DFT results

Crystal & Space group & Functional & a-axis resistivity at 300 K [μΩ·cm] & c-axis resistivity at 300 K [μΩ·cm] \\
\hline
tetragonal Sc6InSn & P4/mmm, #123 & PBEsol & 41 & 46 \\